{"formula": "aqueous silicon–hydrogen bond oxidation in the SiH(SiH3)2–H cluster model of Si with H2SO5 as the oxidizer", "case": "3 extra waters included explicitly, relative to the preassociated etchant at 1 M, single-step oxidation path", "xc": "ωB97M-V/C-PCM//B3LYP-D4", "remark": "this method missed its lab check; probably too high, as this functional overestimates saddles with a long O-O bond", "Gibbs energy of the transition state relative to the separated reactants (Si-O forms, H-O forms, Si-H breaks, O-O breaks and H transfer, 25 °C) [kJ/mol]": 153.8}
{"formula": "anatase (TiO2)", "case": "substitutional Cu impurity at the Ti site, energetically preferred configuration in each charge state", "xc": "HSE06", "remark": "the supercell may bias an open shell's anisotropy; not checked against measurements", "formation energy change ΔE_form at the VBM for defect charge -2 and a -1.5% hydrostatic change in cell volume [meV]": 59, "change in defect formation energy at -2% biaxial strain in the (001) plane for charge state -2, with the Fermi level at the VBM [meV]": 197, "ΔE_f (q = -2, E_F = E_VBM) at -1% strain under uniaxial stress along [100] [meV]": 45}
{"formula": "reaction Ir(CH3NC(CH2)NCH3)* → Ir* + CH3NC(CH2)NCH3* on Si-terminated IrSi(011) (axes b < a < c)", "xc": "harmonic transition-state theory on RPBE//rev-vdW-DF2", "log10 k_f(200 °C) in s⁻¹": 1.8, "log10 k_f(300 °C) in s⁻¹": 3.8, "log10 k_f(400 °C) in s⁻¹": 5.2, "common logarithm of the rate constant of the back reaction in s⁻¹ per site, at 300 °C and unit coverages": 10.5}
{"formula": "Be + Tc system (two neutral atoms in free space)", "case": "lowest potential curve found, separated-atom asymptote set to zero", "xc": "scalar-relativistic MP2", "remark": "not checked against measurements", "pair interaction energy at an interatomic distance of 0.1 Å [eV]": 11639.7, "pair interaction energy at an interatomic distance of 0.125 Å [eV]": 8010.6, "pair interaction energy at an interatomic distance of 0.15 Å [eV]": 5790.1, "pair interaction energy at an interatomic distance of 0.2 Å [eV]": 3389.1, "pair interaction energy at an interatomic distance of 0.25 Å [eV]": 2202.1, "pair interaction energy at an interatomic distance of 0.3 Å [eV]": 1492.6}